{"formula": "monoclinic hafnium oxide", "case": "sulfur–barium complex (SO–BaHf), charge +1, spin 1/2, on the O site with 3 Hf at a mean 2.08 Å, about C1 symmetry, nucleus: S with 2 O at 1.66 to 2.02 Å, 3 Hf at 2.48 to 3.21 Å and 1 Ba at 2.84 Å, part of the defect and with the most spin", "xc": "HSE", "remark": "this charge is never the stable one; the isotropic part lacks core polarization", "principal ³³S hyperfine value (smallest in size) [MHz]": 149, "principal ³³S hyperfine value (middle in size) [MHz]": 156, "principal ³³S hyperfine value (largest in size) [MHz]": 313}
{"formula": "wurtzite aluminum nitride", "case": "titanium–sulfur complex (TiAl–SN), charge +1, spin 1/2, about Cs symmetry, nucleus: S with 3 Al at 2.21 Å and 1 Ti at 2.36 Å, part of the defect, 2.36 Å from the atom with the most spin", "xc": "HSE", "remark": "the isotropic part lacks core polarization", "principal ³³S hyperfine value (smallest in size) [MHz]": -7.28, "principal ³³S hyperfine value (middle in size) [MHz]": -8.19, "principal ³³S hyperfine value (largest in size) [MHz]": -9.65}
{"formula": "4H-silicon carbide", "case": "sulfur–gallium complex (SC–GaSi), 4H polytype, charge 0, spin 1/2, on the hexagonal site of C and the hexagonal site of Si, about C1 symmetry, nucleus: S with 3 Si at 2.16 to 2.19 Å and 1 Ga at 2.28 Å, part of the defect, 2.19 Å from the atom with the most spin", "xc": "HSE", "remark": "may not be the lowest state of this charge; the cell is far too small for this state; sensitive to the k-mesh; the isotropic part lacks core polarization", "principal ³³S hyperfine value (smallest in size) [MHz]": 60.0, "principal ³³S hyperfine value (middle in size) [MHz]": 61.6, "principal ³³S hyperfine value (largest in size) [MHz]": 65.6}